{"compound": "TaZnGaGe", "space_group": "I-4m2", "method": "DFT-PBEsol", "bulk modulus [GPa]": 142}
{"compound": "paramontroseite VO2", "system": "+1.2% (010) biaxial strain", "method": "DFT-HSE06", "largest spin moment on one atom [μB]": 0.892, "energy relative to the unstrained cell [meV/atom]": 2.602, "mean in-plane stress, positive in tension [GPa]": 3.280}
{"compound": "Na2ScBiS4", "space_group": "P2/m", "method": "DFT-r2SCAN", "static permittivity": 21.6}
{"compound": "VP", "space_group": "P-6m2", "method": "PBEsol+DMFT", "calculated band gap [eV]": 0.00}
{"compound": "Fe2Al3", "space_group": "P-3m1", "system": "keeping the Fe2Ga3 lattice", "method": "PET-OMat-S (machine-learned potential)", "lowest optical phonon at the zone centre (negative if imaginary) [cm⁻¹]": 108.6}
{"compound": "PdNiCuGa", "space_group": "I-4m2", "method": "DFT-PBEsol", "bulk modulus [GPa]": 186}
{"compound": "YZnSn2", "space_group": "P4/nmm", "system": "-0.5% (001) biaxial strain", "method": "DFT-r2SCAN", "volume [Å³/atom]": 23.1}
{"compound": "Cd3Mg2Te5", "space_group": "I-4m2", "method": "DFT-r2SCAN", "lowest optical phonon at the zone centre (negative if imaginary) [cm⁻¹]": 30.28, "mean lattice thermal conductivity at 300 K [W/(m K)]": 4.611, "lattice thermal conductivity across the c axis at 300 K [W/(m K)]": 5.208, "mean lattice thermal conductivity at 300 K with a single isotope of each element [W/(m K)]": 4.705}
{"compound": "Ba2SrAs2", "space_group": "P-3m1", "method": "DFT-PBEsol", "lowest optical phonon at the zone centre (negative if imaginary) [cm⁻¹]": 70.01, "mean lattice thermal conductivity at 300 K [W/(m K)]": 0.982, "lattice thermal conductivity across the c axis at 300 K [W/(m K)]": 0.973, "lattice thermal conductivity along the c axis at 300 K [W/(m K)]": 1.001, "mean lattice thermal conductivity at 300 K with a single isotope of each element [W/(m K)]": 0.983}
{"compound": "cubic BaZrO3", "space_group": "Pm-3m", "system": "-2% uniaxial strain along [001]", "method": "DFT-PBEsol", "energy relative to the unstrained cell [meV/atom]": 5.942, "uniaxial stress, positive in tension [GPa]": -6.468}
{"compound": "K2CuF2Br2", "space_group": "C2/m", "method": "DFT-PBEsol", "energy of formation [eV/atom]": -1.75}
{"compound": "Sn2CGe", "space_group": "P63mc", "method": "DFT-PBEsol", "lowest optical phonon at the zone centre (negative if imaginary) [cm⁻¹]": 35.39}
{"compound": "IBr3", "space_group": "P-1", "system": "at a pressure of 1 GPa", "method": "rVV10", "volume [Å³/atom]": 32.7}
{"compound": "CaMg2Se3", "space_group": "Immm", "method": "N12-SX", "calculated band gap [eV]": 3.15}
{"compound": "KZn2BO3Cl2", "space_group": "R32", "system": "+1.5% biaxial strain in the (0001) plane, other dimensions held", "method": "DFT-HSE06", "remark": "without LO-TO splitting", "top optical phonon [cm-1]": 1255}
{"compound": "Na2Al2STeSe2", "space_group": "C2", "method": "PET-MAD-S 1.6 (machine-learned potential)", "remark": "without LO-TO splitting", "top optical phonon [cm-1]": 432}